{"compound": "1T-Se2Ti", "system": "2D sheet, 3 layers", "method": "rev-vdW-DF2", "density of states within about 0.2 eV of the Fermi energy [states/eV per atom]": 0.317}
{"compound": "tetragonal scheelite BiVO4", "space_group": "I41/a", "system": "(001) surface, 5.9 Å film", "method": "PBE", "conduction band minimum below the vacuum level [eV]": 4.72}
{"compound": "N2SnZn", "space_group": "Pca21, #29", "system": "(100) face, 14.8 Å film", "method": "HSE06", "ionization potential [eV]": 5.49}
{"compound": "C3Ge2Si4Sn", "space_group": "Cm, #8", "system": "Al_Si (site 4 of 4), 1 in 12", "method": "GFN1-xTB (tight binding)", "density of states within about 0.4 eV of the Fermi energy [states/eV per atom]": 0.139}